Relaxed structures from a DFT study of Hf on Ga's site in Ga3AlAs4 (P-43m)

They can include metastable forms and reference structures, such as a clean host or a free molecule. Learned potentials proposed many of the starting structures, and made any amorphous part.

A periodic cell (Al6As24Ga17Hf, charge -2, net moment 1 μB), relaxed in HSE06:
48
Lattice="-5.6712 -5.6712 5.6712 -5.6712 5.6712 5.6712 -5.6712 0 -11.3425" pbc="T T T"
Ga -8.526 -0.029 -8.484
As -9.935 -1.44 -7.061
As -7.16 1.347 -6.993
Ga -8.462 -2.866 -5.694
Al -5.669 -0.03 -5.646
Ga -8.55 2.817 -5.647
As -9.878 -4.29 -4.321
As -4.235 1.401 -4.262
As -7.068 -1.451 -4.239
As -9.939 1.401 -4.232
As -12.747 4.254 -4.246
Hf -11.364 -2.81 -2.811
Ga -5.666 -2.841 -2.798
Ga -8.462 0.015 -2.827
Ga -2.836 -0.015 -2.836
Ga -11.339 2.815 -2.835
As -4.256 -1.399 -1.398
As -12.739 1.396 -1.44
As -7.057 1.455 -1.419
As -9.928 4.256 -1.429
As -9.828 -1.356 -1.328
Ga -8.456 -2.836 0.032
Al -11.317 0.025 0.012
Al -5.667 0.012 0.003
Ga -8.515 2.85 -0.008
As -12.739 -1.432 1.387
As -7.059 -1.394 1.445
As -9.922 1.436 1.438
As -4.244 1.403 1.409
As -7.087 4.266 1.406
Ga -11.325 -2.825 2.798
Ga -14.159 -0.017 2.8
Ga -8.504 0.002 2.836
Ga -5.669 2.832 2.803
Ga -5.685 -2.824 2.869
As -9.957 -1.393 4.228
As -7.086 1.437 4.236
As -4.267 4.229 4.24
As -7.098 -4.275 4.256
As -12.76 1.394 4.26
Ga -8.545 -2.833 5.624
Al -11.347 0.008 5.674
Al -5.681 0.024 5.651
Ga -8.494 2.854 5.676
Al -5.663 5.652 5.654
As -7.172 -1.356 6.989
As -9.951 1.456 7.089
Ga -8.541 0.017 8.487

A periodic cell (Al6As24Ga17Hf, charge +1), relaxed in DD-RSH-CAM with forces of up to 0.14 eV/Å left:
48
Lattice="-5.6712 -5.6712 5.6712 -5.6712 5.6712 5.6712 -5.6712 0 -11.3425" pbc="T T T"
As -7.156 1.331 -7.018
Ga -8.466 -2.814 -5.703
Al -5.642 -0.028 -5.64
Ga -8.547 2.856 -5.639
As -9.862 -4.332 -4.318
As -7.072 -1.427 -4.241
As -9.937 1.412 -4.247
As -4.247 1.409 -4.248
Ga -8.452 0.044 -2.857
Hf -11.345 -2.814 -2.826
Ga -2.833 -0.017 -2.837
Ga -11.34 2.844 -2.835
As -4.25 -1.413 -1.406
As -12.745 1.414 -1.422
As -7.06 1.429 -1.408
As -9.923 4.247 -1.41
As -9.839 -1.331 -1.329
Ga -8.458 -2.864 0.045
Al -11.347 0.042 0.039
Al -5.665 -0.005 -0.004
Ga -8.501 2.829 0.001
As -12.738 -1.427 1.407
As -7.07 -1.403 1.427
As -9.917 1.431 1.434
As -4.264 1.412 1.412
As -7.087 4.257 1.404
Ga -11.327 -2.836 2.832
Ga -5.68 -2.838 2.839
Ga -8.503 -0.002 2.835
Ga -2.874 -0.046 2.806
Ga -5.681 2.838 2.815
Ga -14.136 -0.043 2.865
Ga -11.327 2.837 2.855
As -7.091 -4.263 4.247
As -9.938 -1.401 4.244
As -7.089 1.431 4.237
As -4.266 4.246 4.243
As -4.273 -1.429 4.266
As -12.744 1.412 4.259
Ga -8.551 -2.864 5.623
Al -5.662 0.041 5.633
Al -5.698 5.644 5.642
Al -11.345 -0.004 5.675
Ga -8.507 2.829 5.667
As -7.167 -1.335 7.001
As -9.946 1.428 7.078
As -7.086 4.245 7.081
Ga -8.555 0.043 8.527

A periodic cell (Al6As24Ga17Hf, charge -1, net moment 2 μB), relaxed in DD-RSH-CAM:
48
Lattice="-5.6712 -5.6712 5.6712 -5.6712 5.6712 5.6712 -5.6712 0 -11.3425" pbc="T T T"
As -7.08 -1.408 -9.925
As -9.944 -1.434 -7.056
As -7.163 1.337 -7.006
Ga -8.462 -2.851 -5.692
Ga -8.551 2.823 -5.651
Al -5.674 -0.023 -5.65
As -9.86 -4.312 -4.32
As -4.238 1.401 -4.261
As -7.067 -1.431 -4.241
As -9.948 1.405 -4.237
Hf -11.352 -2.829 -2.825
Ga -5.667 -2.835 -2.804
Ga -8.47 0.019 -2.834
Ga -2.835 -0.014 -2.836
Ga -11.341 2.838 -2.833
As -4.254 -1.407 -1.394
As -12.732 1.403 -1.431
As -7.051 1.437 -1.421
As -9.927 4.265 -1.419
As -9.843 -1.347 -1.339
Ga -8.465 -2.836 0.029
Al -11.317 0.024 0.013
Al -5.669 0.006 0.006
Ga -8.506 2.838 -0.015
As -12.738 -1.431 1.381
As -7.064 -1.405 1.44
As -9.925 1.441 1.434
As -4.255 1.405 1.406
As -7.084 4.26 1.4
Ga -11.327 -2.833 2.805
Ga -14.145 -0.029 2.812
Ga -8.505 0.009 2.833
Ga -5.666 2.838 2.809
Ga -5.684 -2.833 2.861
Ga -2.867 -0.037 2.852
As -9.947 -1.405 4.229
As -7.08 1.435 4.236
As -4.269 4.25 4.247
As -7.1 -4.27 4.258
As -12.749 1.4 4.268
Ga -8.541 -2.832 5.634
Al -11.342 0.002 5.669
Al -5.684 0.021 5.659
Ga -8.498 2.838 5.679
Al -5.664 5.66 5.658
As -7.165 -1.347 7.009
As -9.956 1.44 7.087
Ga -8.537 0.026 8.498

A periodic cell (Al6As24Ga17Hf, net moment 1 μB), relaxed in DD-RSH-CAM with forces of up to 0.13 eV/Å left:
48
Lattice="-5.6712 -5.6712 5.6712 -5.6712 5.6712 5.6712 -5.6712 0 -11.3425" pbc="T T T"
As -7.161 1.321 -7.022
Ga -8.475 -2.83 -5.688
Al -5.655 -0.029 -5.654
Ga -8.539 2.833 -5.654
As -9.85 -4.345 -4.319
As -4.237 1.4 -4.265
As -7.064 -1.43 -4.24
As -9.939 1.419 -4.239
Hf -11.336 -2.82 -2.828
Ga -8.444 0.047 -2.847
Ga -2.829 -0.011 -2.837
Ga -11.347 2.84 -2.83
As -4.253 -1.408 -1.409
As -12.751 1.412 -1.421
As -7.04 1.445 -1.422
As -9.918 4.249 -1.416
As -9.819 -1.32 -1.346
Ga -8.462 -2.847 0.024
Al -11.331 0.031 0.016
Al -5.665 0.004 -0.002
Ga -8.495 2.834 -0.009
As -12.722 -1.441 1.385
As -7.077 -1.396 1.427
As -9.918 1.436 1.425
As -4.258 1.398 1.422
As -7.079 4.257 1.406
Ga -11.307 -2.831 2.812
Ga -14.133 -0.054 2.822
Ga -2.878 -0.059 2.849
Ga -8.508 0.007 2.835
Ga -5.668 2.838 2.82
Ga -5.706 -2.836 2.851
Ga -11.331 2.832 2.857
As -9.934 -1.402 4.246
As -7.083 1.43 4.237
As -4.263 4.25 4.247
As -7.102 -4.266 4.268
As -4.298 -1.445 4.279
As -12.751 1.4 4.253
Ga -8.544 -2.844 5.652
Al -11.343 0.004 5.671
Al -5.673 0.031 5.658
Ga -8.508 2.831 5.667
Al -5.685 5.645 5.656
As -7.177 -1.325 7.02
As -9.965 1.451 7.082
As -7.094 4.247 7.085
Ga -8.563 0.048 8.504

A periodic cell (Al6As24Ga17Hf, charge -3, net moment 4 μB), relaxed in DD-RSH-CAM:
48
Lattice="-5.6712 -5.6712 5.6712 -5.6712 5.6712 5.6712 -5.6712 0 -11.3425" pbc="T T T"
As -7.077 -1.392 -9.908
As -9.958 -1.453 -7.045
As -7.205 1.315 -6.976
Ga -8.452 -2.86 -5.7
Al -5.676 -0.011 -5.648
Ga -8.564 2.808 -5.641
As -9.818 -4.33 -4.344
As -7.074 -1.435 -4.235
As -9.959 1.387 -4.223
Hf -11.372 -2.927 -2.837
Ga -5.675 -2.837 -2.801
Ga -8.494 -0.006 -2.8
Ga -2.835 -0.006 -2.838
Ga -11.339 2.826 -2.83
As -9.892 -1.404 -1.372
As -4.263 -1.399 -1.395
As -12.716 1.385 -1.437
As -7.056 1.453 -1.421
As -9.928 4.282 -1.429
Ga -8.48 -2.801 0.015
Al -17 -0.001 -0.011
Al -11.292 0.005 0.005
Al -5.674 0.02 0.007
Ga -8.507 2.865 -0.017
As -9.907 -4.261 1.401
As -12.73 -1.447 1.371
As -7.068 -1.384 1.45
As -4.24 1.407 1.405
As -9.923 1.457 1.427
As -7.068 4.273 1.399
Ga -11.321 -2.831 2.8
Ga -14.12 -0.026 2.801
Ga -8.5 0.041 2.836
Ga -5.653 2.84 2.805
Ga -5.695 -2.834 2.863
Ga -2.889 -0.037 2.871
As -9.946 -1.386 4.212
As -7.072 1.459 4.242
As -4.259 4.245 4.244
As -7.103 -4.265 4.268
As -12.76 1.407 4.273
Ga -8.534 -2.805 5.644
Al -11.33 0.014 5.663
Al -5.702 0.015 5.668
Ga -8.489 2.865 5.683
As -7.139 -1.377 7.02
As -9.952 1.459 7.084
Ga -8.518 0.017 8.474

A periodic cell (Al6As24Ga17Hf, charge -2, net moment 1 μB), relaxed in DD-RSH-CAM:
48
Lattice="-5.6712 -5.6712 5.6712 -5.6712 5.6712 5.6712 -5.6712 0 -11.3425" pbc="T T T"
Ga -8.524 -0.03 -8.484
As -9.937 -1.436 -7.058
As -7.154 1.346 -6.99
Ga -8.462 -2.865 -5.696
Al -5.667 -0.031 -5.645
Ga -8.55 2.819 -5.647
As -9.885 -4.287 -4.323
As -4.238 1.401 -4.263
As -7.066 -1.45 -4.241
As -9.943 1.399 -4.235
As -12.743 4.258 -4.248
Hf -11.365 -2.81 -2.807
Ga -5.666 -2.841 -2.797
Ga -8.465 0.013 -2.83
Ga -2.836 -0.014 -2.836
Ga -11.34 2.817 -2.835
As -4.257 -1.399 -1.395
As -12.736 1.393 -1.437
As -7.055 1.448 -1.417
As -9.931 4.26 -1.427
As -9.834 -1.354 -1.325
Ga -8.456 -2.838 0.031
Al -11.317 0.028 0.015
Al -5.666 0.01 0.003
Ga -8.514 2.85 -0.012
As -12.738 -1.428 1.384
As -7.058 -1.393 1.442
As -9.923 1.438 1.437
As -4.245 1.4 1.407
As -7.086 4.266 1.404
Ga -11.327 -2.826 2.799
Ga -14.163 -0.016 2.799
Ga -8.505 0.002 2.836
Ga -5.668 2.832 2.802
Ga -5.683 -2.825 2.868
As -9.96 -1.392 4.232
As -7.085 1.438 4.238
As -4.268 4.232 4.241
As -7.095 -4.275 4.258
As -12.759 1.39 4.261
Ga -8.544 -2.835 5.624
Al -5.68 0.027 5.649
Al -11.348 0.006 5.675
Ga -8.495 2.854 5.679
Al -5.663 5.653 5.653
As -7.163 -1.357 6.986
As -9.953 1.449 7.087
Ga -8.537 0.014 8.488
